formula	symmetry	case	method	remark	result
amorphous HfO2 with 6.7 OH/nm² after adsorption of 6.7 HF/nm²	-	removal of one surface atom as H2O(g), 1.20 nm² surface cell	rev-vdW-DF2//r2SCAN+rVV10	not checked against measurements; a rebuilt layer, which a real surface needn't reach; an upper bound; one patch of a glass that a learned potential made	lowest removal energy found among the sites, with any ligands supplied by the surface 0.83 eV
Ni2Si	Pnma	H at an interstitial site, at 1 bar H2, assuming no compound formation	RPBE on rescaled r2SCAN geometries	not checked against measurements	base-10 logarithm of the solid solubility of hydrogen at 100 °C in atoms per matrix atom -17.8; base-10 logarithm of the solid solubility of hydrogen at 400 °C in atoms per matrix atom -11.4; base-10 logarithm of the solid solubility of hydrogen at 800 °C in atoms per matrix atom -8.4
clean (110) surface of tungsten	-	reaction Mo(C6H6)2 → C12H11Mo* + H* (by C-H scission) at a full inhibitor layer of (dimethylamino)trimethylsilane (bound by SiMe3(NMe2) → SiC5H14N* + ½ H2; 2.0 per nm²), 1.48 nm² supercell	optB88-vdW//r2SCAN+rVV10	not checked against measurements; a structure isn't fully relaxed; no path to this product was searched; the inhibitors move aside, over an unknown barrier	adsorbed-product state energy with respect to the isolated reactants -1.49 eV
gas-phase diatomic CdH dissociating to Cd + H	-	-	CCSD(T)//ωB97X-D3(BJ)	not checked against measurements	0 K bond dissociation energy 0.66 eV
bare Pt(111)	-	reaction [C5H6O2]H* + Hf(NMe2)4 → [C5H6O2]Hf(NMe2)3* + HNMe2 (Hf(NMe2)4 = tetrakis(dimethylamido)hafnium) at a full inhibitor layer of acetylacetone (enol) (bound by Hacac → C5H7O2* + ½ H2; 2.4 per nm²), 1.67 nm² cell	rev-vdW-DF2//r2SCAN+rVV10	not checked against measurements	ΔE‡ relative to the separated reactants -0.59 eV; activation barrier from the adsorbed state 0.10 eV; adsorbed-product state energy with respect to the isolated reactants -1.99 eV; E(separated products) − E(separated reactants) -1.34 eV
borosilicate glass Si-O scission by HF2⁻ (aqueous, cluster model SiF3-OB(OH)2)	-	with 3 extra explicit water molecules and 1 M etchant, via an associative route	ωB97M-V/SMD//B3LYP-D4	this method missed its lab check; the change with temperature is unreliable	free energy of activation ΔG_act (80 °C, max. rise from reactants or any prior minimum) 27.8 kJ mol⁻¹; log10 k (Eyring, per bond, k in s⁻¹, 80 °C, 1 M etchant) 8.8
cubic In2O3	-	H at an interstitial site neighboring a native O interstitial, charge +1, C1 symmetry, local vibrational mode: the highest of 4, mainly a stretch of O-H	r2SCAN	rough, as the stretch pulls hard on its neighbours	deuterium isotopic shift Δν in the harmonic approximation (D substituted for the defect H) -698.8 cm^-1; ν(H)/ν(D) (harmonic, H → D at the defect) 1.364; ¹⁶O → ¹⁸O isotope shift of the harmonic frequency for an O atom 1.02 Å from the defect H atom -10.2 cm^-1
180°-twisted SnS2 bilayer with AbC AcB stacking	-	out-of-plane pressure of 2 GPa, stacking labeled bottom to top, anions in uppercase	optB86b-vdW	not checked against measurements	valence band edge referenced to the upper vacuum level -6.770 eV; conduction band minimum relative to the top vacuum level -5.461 eV
gaseous RuHCl2⁺	-	triplet, cation of: dichlorohydridoruthenium	PBE0-D3(BJ)//ωB97X-D3(BJ)	-	relative electronic energy of the quintet state (triplet = 0) 0.19 eV
dissociative electron capture by gaseous FeOF to give FeF⁻ and atomic oxygen	-	-	B2GP-PLYP-D3(BJ)//ωB97X-D3(BJ)	not checked against measurements; a ground state's spin is unsure	thermochemical threshold at 0 K 3.10 eV
a-InGaZnO4 model prepared by cooling at 270 K/ps	-	O atom (bonded to 1 In, 2 Ga and 1 Zn; 3.15 Å from the defect) at interstitial H (charge -1; as H on metal; nearest metals Ga at 1.6 Å, Zn at 2.5 Å, Zn at 2.8 Å, Ga at 3.1 Å and Ga at 3.2 Å)	HSE06 on r2SCAN geometries	such values missed their lab check; a learned potential made the glass; usually not the lowest form at this charge; the sign means little, as η is near 1	NQCC C_Q for ¹⁷O -1.06 MHz
Ga vacancy near the interface of Al2O3 on GaN(0001)	-	in GaN, 0.8 Å from interface 1 (GaN (0001), Ga face, against Al2O3), 3 N + 1 O neighbours	r2SCAN	one site in one model; shallow levels aren't counted; the defect moves or rebonds away from this site; includes a wider rearrangement of the stack	stable charge state at the VBM of GaN 3 e; q (EF at GaN CBM) -3 e
bare Si(100), with buckled dimers (p(2×2))	-	C atom (bonded to H, 2 C and Co; one of 4 alike) of intact adsorbed CoCp(CO)2, coverage 0.85 per nm²	PBEsol ΔSCF on r2SCAN+rVV10 geometries	not checked against measurements; partly dissociated, with a bond stretched by over 18%; less sure, as electrons probably drifted into a level that the hole pulls down	core-level C 1s binding-energy shift (relative to C bonded to H, 2 C and Co in gaseous CoCp(CO)2) -1.25 eV
reaction Ru(C2H5)Cp(CO)2* + O* → Ru(CH3CH)Cp(CO)2* + OH* on Ru(0001) precovered with 7.5 O per nm²	-	surface cell area 1.59 nm²	RPBE//rev-vdW-DF2	the clean surface's cell may differ in width	ΔΔE_TS (covered − clean, each vs. gas phase) 1.76 eV
polar orthorhombic (Pca21) ZrO2 with Sr on 3.12% of the cation sites and Ta on 6.25% of the cation sites	-	stress-free, one quasi-random Zr29Ta2SrO64 cell	PBEsol	not checked against measurements	calculated electronic band gap (counting any defect levels) 3.6 eV
alpha-quartz SiO2	P3221	As on Si's site next to interstitial F, charge +1, spin 1/2, about C1 symmetry, nucleus: Si with 4 O at 1.59 to 1.65 Å, 2.88 Å from the atom with the most spin	HSE06	the isotropic part lacks core polarization	²⁹Si HFC Axx (principal value of smallest magnitude) 11.2 MHz; intermediate-magnitude principal value of the ²⁹Si hyperfine tensor 12.3 MHz; ²⁹Si A-tensor eigenvalue of greatest magnitude 13.8 MHz